Compound; Case; Functional; Remark; Core-level Cd 3d binding-energy shift (relative to the perfect crystal) [eV]
cubic cadmium telluride; Bi_{Cd} defect, charge +1, atom: Cd with 4 Te at 2.82 to 2.88 Å, 4.7 Å from the defect; PBEsol ΔSCF on r2SCAN geometries; such values missed their lab check, which had only other elements; 0.27